{"compound": "the second transition state in the aqueous cleavage of the Ge-O bond of Ge(OH)3-OH by HF with H3O⁺", "system": "3 further explicit waters, etchant at 1 mol/L, its parts already together, associative path; at this point: Ge-O breaks", "method": "B3LYP-D4/C-PCM", "length of the Ge–O bond to the leaving group [Å]": 2.756, "abs(ν_imag) [cm-1]": 74}
{"compound": "the gas-phase protolysis GeH4 + CH3CH(CH3)OH → GeH3OCH(CH3)2 + H2", "method": "ωB97X-D3(BJ)", "newly formed Ge–O bond distance in product 1 [Å]": 1.78, "Mayer bond order (MBO) of the newly formed Ge–O bond in the first product": 0.99, "first product's Hirshfeld charge on germanium [e]": 0.37, "length of the new H-H bond in the second product [Å]": 0.76, "Mayer bond order of the new H-H bond in the second product": 1.00}
{"compound": "second transition state in the aqueous cleavage of the Ge-O bond of Ge(OH)3-OSiH3 (a cluster model of SiGe's oxide) by HF", "system": "1 further explicit water, etchant at 1 mol/L, associative path; at this point: 2 H transfers", "method": "B3LYP-D4/C-PCM", "length of the Ge–O bond to the leaving group [Å]": 1.874, "abs(ν_imag) [cm-1]": 416}
{"compound": "transition state of the gas-phase ligand exchange Ir(acac)(CO)2 + GeH4 → IrH(CO)2 + GeH3OC(CH3)(CHC(CH3)(O))", "system": "singlet path; acac: acetylacetonate", "method": "ωB97X-D3(BJ)", "r(Ge–O) for the bond being formed [Å]": 2.10, "Mayer bond index for the forming Ge-O bond": 0.52}
{"compound": "first saddle point along the reaction coordinate for Ge–O cleavage by HF2⁻ in water (GeO2 modeled as a Ge(OGeH3)(OH)2-OGeH3 cluster)", "system": "3 further explicit waters, etchant at 1 mol/L, associative path; at this point: Ge-F forms", "method": "B3LYP-D4/C-PCM", "length of the Ge–O bond to the leaving group [Å]": 1.789, "abs(ν_imag) [cm-1]": 97, "bond-forming Ge–F distance [Å]": 2.391, "attack angle relative to the bond to the leaving group [degrees]": 174}
{"compound": "the first transition state in the aqueous cleavage of the Ge-O bond of Ge(OH)3-OGe(OH)3 (a cluster model of GeO2) by OH⁻", "system": "2 further explicit waters, etchant at 1 mol/L, associative path; at this point: Ge-O forms and H transfer", "method": "B3LYP-D4/C-PCM", "length of the Ge–O bond to the leaving group [Å]": 1.807, "abs(ν_imag) [cm-1]": 610, "bond-forming Ge–O distance [Å]": 2.094, "attack angle relative to the bond to the leaving group [degrees]": 86}
{"compound": "the second intermediate in the aqueous cleavage of the Ge-O bond of Ge(OH)3-OGe(OH)3 (a cluster model of GeO2) by H3PO4", "system": "1 further explicit water, etchant at 1 mol/L, associative path; at this point: adduct", "method": "B3LYP-D4/C-PCM", "length of the Ge–O bond to the leaving group [Å]": 1.775}
{"compound": "transition state 2 of the Ge(OH)3-OGe(OH)3 + HF2⁻ reaction in aqueous solution (Ge–O scission, cluster model of GeO2)", "system": "no further explicit waters, etchant at 1 mol/L, associative path; at this point: Ge-O breaks and H transfer", "method": "B3LYP-D4/C-PCM", "remark": "the vibrations don't confirm a saddle", "length of the Ge–O bond to the leaving group [Å]": 2.542, "abs(ν_imag) [cm-1]": 29}